First-principles data

formula	space group	case	functional	remark	result	experiment
AlAuO4Si	R3c	-	a learned potential, harmonic, on a structure that the potential relaxed and DFT didn't	-	lowest zone-center optical phonon frequency (MLIP, imaginary shown as negative) 34 cm-1; highest Γ-point phonon frequency without LO-TO splitting (machine-learning potential) 1137 cm-1; phonon ω_min over cell-doubling q (ML potential, < 0 if imaginary) 29 cm-1; imaginary soft-mode frequency from an ML potential (most negative value, 0 if none) 0 cm-1; highest phonon wavenumber calculated with a machine-learning force field 1144 cm-1; average phonon frequency from a machine-learning interatomic potential 454 cm-1	-
rhombohedral graphite (C)	R-3m	-	r2SCAN+rVV10	-	theoretical band-gap energy 0.00 eV	C (diamond, Fd-3m): band gap 5.47 eV (300 K)
Ba3Ir2O9	R-3c	-	DFT (r2SCAN)	-	crystal density 7.65 g/cm3; energy relative to competing phases -27 meV atom⁻¹; energy of cohesion 5.19 eV per atom	-
AgCu5	P4/mmm	(102) facet	DFT (r2SCAN)	perhaps lowered by a distortion	surface energy per unit area 1.47 J/m2	-
AuLa2Rh	P21/m	(001) facet	DFT (r2SCAN)	-	work function φ 2.30 eV	-
HfSi4Zr5	P4/m	(201) facet	DFT (r2SCAN)	-	work function φ 4.01 eV	-
Cd2SnGeP4	I-4	-	DFT (r2SCAN)	-	DOS effective mass of electrons mde 0.09 m_e; hole DOS mass 0.50 m_e; smallest splitting between the lowest and next conduction bands near the conduction band minimum 0.68 eV; m*e along the lightest axis 0.09 m_e; m*e along the heaviest axis 0.10 m_e; splitting between the spin-up and spin-down conduction band minima 0.00 eV	-
HgMg2Se4Zn	I-42m	-	r2SCAN+rVV10	-	lattice contribution to the thermal conductivity at 300 K, maximized over direction (Boltzmann equation, r2SCAN functional) 2.49 W/m-K	-
In6O12Te	R-3	-	hybrid DFT (HSE06)	-	theoretical minimum direct energy gap 2.98 eV; crystal density 7.19 g/cm3; energy relative to competing phases 13 meV atom⁻¹	-
AlTi4	Imma	(105) facet	DFT (r2SCAN)	-	surface energy per unit area 1.95 J/m2	-
half-Heusler PtSnTh	-	temperature: 600, carriers: holes, doping: 19	r2SCAN's bands with HSE06's correction to the gap (with spin-orbit coupling)	-	theoretical band gap including spin-orbit coupling 0.94 eV	-
CdMg2Te5Zn2	C2	temperature: 300	Boltzmann equation in r2SCAN+rVV10	-	BTE-calculated mean phonon thermal conductivity κph at 300 K using the r²SCAN functional 6.35 W/m-K; smallest principal value of the lattice thermal conductivity tensor at 300 K from r²SCAN with van der Waals interactions 6.08 W/m-K; r2SCAN+rVV10 anisotropy ratio (max/min) of the lattice thermal conductivity at 300 K 1.09; mean relative phonon linewidth at 300 K (dispersion-corrected r2SCAN) 1.1 %; proportion of κL due to wave-like phonon tunnelling at 300 K (Boltzmann equation, r2SCAN) 1.14 %	-
ZrCu5	F-43m	-	DFT (PBEsol)	-	total magnetic moment per atom 0.00 μB per atom	-
Ag3O	P-31m	-	DFT (PBEsol)	-	crystal density 9.54 g/cm3; energy relative to competing phases 5 meV atom⁻¹; density of states at the Fermi level 0.18 per eV per atom	-
O6Ta2Ti	P-1	no spin	DFT (r2SCAN)	-	E_f -3.04 eV per atom	-
AgCdGaTe3	Cc	-	hybrid DFT (HSE06)	-	theoretical band-gap energy 1.03 eV	-
B4Ir6La	P6/mmm	-	DFT (r2SCAN)	-	E_f -0.55 eV per atom	-
LaZrSbO6	P312	-	r2SCANh	without LO-TO splitting	maximum zone-center phonon frequency (no LO-TO splitting) 675 cm-1	-
barium tetragermanate-type BaO9Si4	P321	-	hybrid DFT (HSE06)	-	theoretical band-gap energy 6.47 eV	-
BeMgSe2	I-42d	-	DFT (r2SCAN)	-	E_f -1.16 eV per atom	-
Sc3SeS2	P63/mmc	(10-10) surface	DFT (PBEsol)	-	surface energy per unit area 0.82 J/m2	-
B6Ba3O16Si2	P-1	-	BSE on r2SCAN	-	O K-edge XLD 2.76 Mb; Bethe-Salpeter exciton binding energy Eb of the first O 1s absorption peak 1.3 eV	-
LaN3V	C2/m	-	DFT (r2SCAN)	-	total magnetic moment per atom 0.00 μB per atom	-
CaNiSn3	Cmmm	(110) facet, no spin	DFT (r2SCAN)	-	surface energy per unit area 0.82 J/m2	-
Co24Pt5	I-43m	-	DFT (PBEsol)	-	bulk modulus B0 245 GPa	-
In2S4Te	I4/m	(100) facet	DFT (r2SCAN)	-	ionization energy 6.31 eV	-
zinc aluminate spinel	Fd-3m	-	r2SCAN with the gap of HSE06, with independent particles	-	optical constant k of the film at 532 nm 0.00; 532 nm refractive index (RI) of the film 1.76	-
Bi2In2Se5	P-3m1	-	HSE06 with spin-orbit coupling	-	HSE06+SOC band gap 0.14 eV; E_inv (HSE06, negative for inverted bands) 0.14 eV	-
MoRh2	Pnma	-	DFT (r2SCAN)	-	bulk modulus B0 291 GPa	-
Hg5Nd4Rh2	P2/m	-	DFT (r2SCAN)	-	E_f -0.62 eV per atom	-
InMoO4	Cmmm	gap: own	Meep, on r2SCAN with the gap of ABINIT's r2SCAN	-	mask-induced best-focus difference between two pitches 8.8 nm; contrast of the reticle's dense line/space pattern 100 %	-
CoNbV	Cmcm	-	DFT (r2SCAN)	the magnetic order is undecided	maximum local magnetic moment 0.48 μB; saturation magnetisation μ_0M_s 0.00 T; abs(P(EF)) 0.00 %; energy of the lowest non-ferromagnetic order relative to the ferromagnetic state -1 meV per magnetic atom	-